Calculated properties

[r²SCAN] monoclinic HfO2 (No. 14), Si-vacancy pair (Si_Hf–V_O), q = +2, 3-fold and 4-fold coordinated O sites, host O–Hf bond lengths 2.04–2.14 Å and 2.14–2.25 Å, respectively: Bader charge of Hf (one atom 2.9 Å from the defect's centre) = 2.63 e, Bader charge of O (one atom 2.9 Å from the defect's centre) = -1.32 e, Bader charge of O (one atom 3.0 Å from the defect's centre) = -1.36 e, Bader charge of O (one atom 3.1 Å from the defect's centre) = -1.36 e, Bader charge of Hf (one atom 3.2 Å from the defect's centre) = 2.63 e, Bader charge of Hf (one atom 3.4 Å from the defect's centre) = 2.61 e